PBEsol gives HfTaCAs (P-6m2) a volume per atom of 14.6 Å³ per atom.